crystal & symmetry & functional & hole mass (in the ab plane) [m_e] & hole mass (along c) [m_e] \\
\hline
h-MnO3Y & P6_3cm & r2SCAN+U & 4.8 & 19 \\